Calculated properties

InS (P-6m2), sheet, 1 layer by PBE+D3(BJ) => cleavage energy 0.30 J/m²
In3Se2S, freestanding sheet by PBEsol+D3(BJ) (remark: doubtful) => ionization energy 6.00 eV
Cu2TlS2 (I4/mmm), (1 0 1) facet, 10.7 Å thick by r2SCAN => density of states within about 0.2 eV of the Fermi level 0.503 states/eV per atom
V2Cl (C222), (0 0 1) facet, 23.0 Å thick by PBE => mean distance to the nearest neighbour 2.400 Å, distance between the film's outermost nuclei 21.05 Å, shortest distance between two atoms 2.374 Å
Cd4Hg2STe5 (P3m1), neutral mercury antisite on the tellurium site (HgTe) (site 4 of 5), 36-site supercell, all Δμ = 0 relative to the elemental phases by PBE => formation energy 2.37 eV
LaSc2RuO6 (R3), Ge substituting for Ru, 1 in 4 by PBEsol => lattice constant a 5.422 Å, lattice constant c 14.49 Å, mean distance from the doped site to its 6 nearest neighbours 1.944 Å, change in volume per atom -0.489 %
Ni2GeSi (Pmn21), (1 0 0) facet, 8.4 Å thick by PBE => density of states within about 0.2 eV of the Fermi level 0.441 states/eV per atom
Al5P2As3 (Imm2), neutral P-on-As antisite (site 1 of 2), 30-atom cell by PBE0 => computed widest gap near the Fermi level 2.802 eV, computed gap between filled and empty levels 2.802 eV
BeGeAs2 (R3m), substitutional gallium on the germanium site (GaGe), 1 of 7 replaced by r2SCAN+D3(BJ) (remark: doubtful: it includes the strain energy of another functional's geometry) => substitution energy -0.40 eV
PbFCl-type BaFI, (1 0 0) facet, 6.9 Å thick by PBEsol => mean distance to the nearest neighbour 2.883 Å, distance between the film's outermost nuclei 4.934 Å, shortest distance between two atoms 2.529 Å
Ga4TeSe3 (P2/m) by LDA => electron effective mass 0.11 electron masses
NbSn3S8, freestanding sheet by PBEsol (remark: doubtful: the cell and its end members may not have kept one structure) => energy of mixing from SnS2 and NbS2 as such sheets 69.42 meV/atom
In6Al (C2/m) by r2SCAN (remark: doubtful: it relaxed to a cell whose proportions differ from the given one's by over 8%) => density of states within about 0.2 eV of the Fermi level 0.399 states/eV per atom
Li2LaAl (Fm-3m), neutral lithium vacancy (VLi), 32-site supercell, all Δμ = 0 relative to the elemental phases by PET-OMAD-S (machine-learned potential) => formation energy -0.09 eV
Ga6N3P2As (P1), neutral gallium vacancy (VGa) (site 5 of 6), 24-atom supercell by PBEsol => density of states within about 0.4 eV of the Fermi level 0.131 states/eV per atom
CdZnTe2 (P3m1), Bi substituting for Cd (site 1 of 3), 1 in 9 by PBE (remark: doubtful: the moment doesn't fit the electron count, so bands are partly filled on this k-mesh) => net spin moment of the cell 0.570 μB, largest spin moment on one atom 0.115 μB
Pt2SeSTe2 (P3m1) by rev-vdW-DF2 => computed band gap 0.00 eV
Li2PdH4 (I4/mmm), neutral palladium antisite on the lithium site (PdLi), 28-site supercell, all Δμ = 0 relative to the elemental phases by rev-vdW-DF2 (remark: doubtful: it includes the strain energy of another functional's geometry) => formation energy 2.35 eV
SnGe2Se2Te (P3m1), (11-20) surface, 6.2 Å film by optB88-vdW => electron affinity 4.41 eV
L12 AuPd3 (Pm-3m), (1 1 1) facet, 6.8 Å thick by PBEsol => mean distance to the nearest neighbour 2.762 Å, distance between the film's outermost nuclei 4.678 Å, shortest distance between two atoms 2.759 Å
Sc2AlN3 (I4/mmm), neutral aluminum antisite on the scandium site (AlSc), 30-site supercell, all Δμ = 0 relative to the elemental phases by PBEsol (remark: doubtful: it includes the strain energy of another functional's geometry) => formation energy 1.99 eV
Ga3PAs2 (P3m1), neutral interstitial oxygen (O_i), biaxially strained by -0.75% in the (0001) plane ({111} in cubic notation), cell of 24 atoms, elemental reference states by MACE-MPA-0 (machine-learned potential) => formation energy -1.55 eV
TiW2 (Cmmm), (0 1 0) facet, 6.7 Å thick by rev-vdW-DF2 => density of states within about 0.2 eV of the Fermi level 1.155 states/eV per atom
tetragonal WSi2 (I4/mmm) by PBE => formation energy -0.33 eV per atom; vs expt.: formation enthalpy -91.8 kJ/mol